Nb6RhGa [Pm-3] was studied in DFT-r2SCAN, where its L* (CIELAB colour) equals 85, its a* coordinate in CIELAB color space equals 2, its b* equals 2 and its CIELAB chroma C* equals 2.